DFT results

DFT (r2SCAN) run on C14 Laves phase YTc2(0001) finished: specific surface energy = 1.83 J m-2
DFT (r2SCAN) run on KTi2F6 (No. 225) finished: photon-energy span of the optically clear window above the lowest-lying plasmon mode = 5.40 eV, width of the energy window where the principal components of Re ε differ in sign = 0.00 eV, metric chroma (C*) = 14, lightness index L* = 2, a* (+ red, − green) = 10, CIE b* = -10
r2SCAN+rVV10 run on Ag2MgTe2(11-23) (No. 166) finished: specific surface energy = 0.57 J m-2
r2SCAN+rVV10 run on ZnAl2SiAs4 (No. 82) finished: E_f = -0.42 eV per atom
DFT (r2SCAN) run on BeP2N4 (No. 11) finished: magnetic moment per atom = 0.00 Bohr magnetons per atom
r2SCAN+rVV10 run on LiVWS4 (No. 51) finished: magnetic moment per atom = 0.00 Bohr magnetons per atom
r2SCAN+rVV10 run on CaGe3Te4(11-20) (No. 160) finished: specific surface energy = 0.42 J m-2
DFT (r2SCAN) run on monoclinic tridymite (SiO2) (No. 9) finished: largest squared coupling factor of the longitudinal thickness mode = 0.0 %, d_33,max = 0.3 pC/N, maximum longitudinal piezoelectric constant e_33 = 0.02 C m⁻², largest thin-film transverse piezoelectric coefficient e31,f = 0.03 C m⁻², highest longitudinal piezoelectric g constant = 10.2 mV m/N, max. harvester FoM e31,f²/ε = 0.0 GPa
DFT (r2SCAN) run on ScCuAl4(101) (No. 123) finished: specific surface energy = 1.52 J m-2
DFT (r2SCAN) run on YAl(BO3)2 (No. 148) finished: cell volume per atom = 9.7 Å3/atom
r2SCAN+U run on W3Si2O12 (No. 60) finished: bulk modulus = 87 GPa
DFT (r2SCAN) run on Ba4CaSb3O12(210) (No. 229) finished: workfunction = 2.87 eV